DFT results

Crystal; System; Method; Remark; Result
a-SiO2 surface at a coverage of 4.1 Si-CH3 nm⁻²; etch step (*O)3Si(CH3) + HF(g) → (*O)3SiF + CH4(g) (HF replacing CH3), scission of the 1.84 Å bond at the Si with starting bonds Si-O 1.61, 1.64, 1.66 Å and Si-C 1.84 Å, in-plane cell area 1.45 nm²; transition-state theory on HSE06-D3(BJ)//r²SCAN+rVV10 with a ωB97M-V cluster correction; "r2SCAN+rVV10 missed its lab check on barriers; may include the release of crowding strain; one patch of a glass that a learned potential made; one site of one small amorphous model"; "log10 of the rate of crossing the barrier in s⁻¹ (from the gas at 1 Torr, per free site, 25 °C) -26.4; log10 of the rate of crossing the barrier in s⁻¹ (from the gas at 1 Torr, per free site, 250 °C) -14.0; log10 of the rate of crossing the barrier in s⁻¹ (from the gas at 1 Torr, per free site, 600 °C) -7.4; log10 of the rate constant of crossing the barrier in s⁻¹ (from the adsorbed state, 25 °C) -23.0; log10 of the rate constant of crossing the barrier in s⁻¹ (from the adsorbed state, 250 °C) -8.2; log10 of the rate constant of crossing the barrier in s⁻¹ (from the adsorbed state, 600 °C) -0.4"
Si(001)-(2×1) with all other surface sites capped by Cl; reaction GeH3CH3(g) → GeH2CH3* + H* (dissociative adsorption) at the two atoms of one dimer (bare Si and bare Si), 2.36 nm² slab cell; transition-state theory on HSE06-D3(BJ)//r²SCAN+rVV10 with a ωB97M-V cluster correction; r2SCAN+rVV10 missed its lab check on barriers; "log10 of the rate of crossing the barrier in s⁻¹ (from the gas at 1 Torr, per free site, 600 °C) 4.3; log10 of the rate of crossing the barrier in s⁻¹ (from the gas at 1 Torr, per free site, 800 °C) 3.9; log10 of the rate of crossing the barrier in s⁻¹ (from the gas at 1 Torr, per free site, 1000 °C) 3.6; log10 of the rate constant of crossing the barrier in s⁻¹ (from the adsorbed state, 400 °C) 10.0; log10 of the rate constant of crossing the barrier in s⁻¹ (from the adsorbed state, 600 °C) 10.6; log10 of the rate constant of crossing the barrier in s⁻¹ (from the adsorbed state, 800 °C) 11.0"